Calculations on Nb4S3Se2Te3 in No. 156 with rVV10 yield a density of states within about 0.4 eV of the Fermi level of 0.811 states/eV per atom. With r2SCAN, we obtain for ThCdNAs in No. 166 (+1.5% uniaxial deformation along [11-20]) an energy relative to the unstrained cell of 1.792 meV/atom and a uniaxial stress, positive in tension of 1.821 GPa. Calculations on BaPd2Sn in No. 166 with PBEsol yield a density of states within about 0.2 eV of the Fermi level of 0.602 states/eV per atom, a mean Fermi velocity of 5.885 10⁵ m/s, a shear modulus (Hill average) of 24.13 GPa, a Young's modulus (Hill average) of 63.79 GPa, an elastic constant C11 of 128.5 GPa and an elastic constant C12 of 58.48 GPa. Calculations on TiWAl in Cmcm (on the lattice of VWAl) with r²SCAN+SOC yield a density of states within about 0.2 eV of the Fermi level of 0.724 states/eV per atom.